{"formula": "AlH4Th2", "sg": "I4/mcm, No. 140", "xc": "DFT-r2SCAN", "bulk modulus [GPa]": 101}
{"formula": "HfW2O8", "sg": "C2/c", "xc": "DFT-r2SCAN", "bulk modulus [GPa]": 106, "experimental value": "HfW2O8 (α, P213): bulk modulus = 69 GPa (298 K)"}
{"formula": "Ba2TiSi2O8", "sg": "P4bm", "xc": "DFT-r2SCAN", "bulk modulus [GPa]": 90, "experimental value": "bulk modulus = 77.6 GPa (fresnoite, 298 K, adiabatic)"}
{"formula": "O5Y2Zr", "sg": "C2/m, No. 12", "xc": "DFT-r2SCAN", "bulk modulus [GPa]": 156}